First-principles data

r2SCAN ΔSCF on r2SCAN+rVV10 geometries gives a C atom (bonded to H, 2 C and Ru; one of 4 alike) of intact adsorbed tricarbonyl(1,3-cyclohexadiene)ruthenium on uncovered (111) face of copper (coverage 1.14 per nm²) (remark: not checked against measurements; at best metastable, as a reacted form is lower) an initial-state part of the C 1s shift (relative to C bonded to H, 2 C and Ru in gaseous Ru(chd)(CO)3, 1.43, 1.51 and 2.22 Å from its heavy neighbours, after adding the adsorbate-free surface's work function) of 1.35 eV.